First-principles data

1. monoclinic Pd3Ni2 in #15, (001) face, 8.6 Å film: r²SCAN net magnetic moment 0.6 μB per atom